Calculated properties

formula & case & functional & remark & result \\
\hline
chlorine-functionalized SiO$_2$(101) in the α-cristobalite phase with 4.9 Cl per nm² & reaction Cl* + RuO4 → RuO4Cl* (bound by one of its O in the place of that Cl), 1.63 nm² surface unit cell, gas-phase pressure of 10 Pa & transition-state theory on optB88-vdW//r2SCAN+rVV10 & r2SCAN+rVV10 missed its lab check on sticking probabilities; the product can fall back, so it assumes a further step that takes 1 s & log10 of the site-normalised net rate (s⁻¹) at 150 °C, parallel reactions not considered -15.0; log10 of the site-normalised net rate (s⁻¹) at 250 °C, parallel reactions not considered -14.5; log10 of the site-normalised net rate (s⁻¹) at 350 °C, parallel reactions not considered -14.1; log10 of the site-normalised net rate (s⁻¹) at 450 °C, parallel reactions not considered -13.8 \\
bare TiN(100) & reaction Ru(tmm)(CO)3 → Ru(tmm)(CO)2* + CO* (Ru(tmm)(CO)3 = tricarbonyl(trimethylenemethane)ruthenium) at a full inhibitor layer of 1,2-ethanedithiol (bound by ethanedithiol → C2H5S2* + ½ H2; 3.4 per nm²), 1.78 nm² cell, gas at 10 Pa & transition-state theory on rev-vdW-DF2//r2SCAN+rVV10 & not checked against measurements; an unconfirmed saddle; its electronic state is in doubt; the product can fall back, so it assumes a further step that takes 1 s; the reference layer relaxed to a lower form; with estimated vibrations & log10 of the site-normalised net rate (s⁻¹) at 150 °C, parallel reactions not considered -18.6; log10 of the site-normalised net rate (s⁻¹) at 250 °C, parallel reactions not considered -17.3; log10 of the site-normalised net rate (s⁻¹) at 350 °C, parallel reactions not considered -16.7 \\